- monoclinic Hf5Nb3In4 in Cm, no. 8: OFR2 (remark: doubtful: it includes the strain energy of another functional's geometry) excess enthalpy over a mechanical mixture of Cmcm Nb2In and Cmcm Hf2In 9.138 meV per atom